Computed values

formula, system, functional, remark, result
"freestanding (101)-oriented Hf0.5Zr0.5O2 thin film 8 cation layers thick, cut from the ferroelectric orthorhombic Pca2_1 phase", "polar axis c, Hf and Zr in alternate planes, in-plane lattice relaxed, with areas as cut, with 1 × (OH⁻ added on the positive face and H⁺ added on the negative face) per 37 Å² cell", PBEsol on r2SCAN+rVV10 geometries, not checked against measurements, "surface energy per unit area (mean of both faces, relative to the crystal and free H2O at 0 K) 1.10 J m⁻²; energy above the monoclinic bulk (space group P21/c), with H2O referenced to the free molecule at 0 K 370.3 meV per cation; E(parent bulk) − E(monoclinic P21/c bulk) 55.2 meV per cation"
unsupported (100) nanosheet comprising 8 cationic layers of orthorhombic Pbcn-HfO2, "indexed on a 4.9 × 5.7 × 5.2 Å cell, bare", r2SCAN on r2SCAN+rVV10 geometries, not checked against measurements, surface energy per unit area (mean of both faces) 2.11 J m⁻²; total energy relative to the bulk m-phase (P21/c) 582.4 meV per cation; E(parent bulk) − E(monoclinic P21/c bulk) 92.7 meV per cation; absolute difference in E_vac between the top and bottom surfaces 0.00 eV
T-phase (P42/nmc) ZrO2 (001) film with 2 layers of metal ions and vacuum on both sides, "indexed on a 3.6 × 3.6 × 5.2 Å cell, in-plane lattice relaxed, with areas as cut, bare", r2SCAN on r2SCAN+rVV10 geometries, not checked against measurements, surface energy per unit area (mean of both faces) 0.75 J m⁻²; total energy relative to the bulk m-phase (P21/c) 683.8 meV per cation; E(parent bulk) − E(monoclinic P21/c bulk) 79.8 meV per cation; absolute difference in E_vac between the top and bottom surfaces 0.00 eV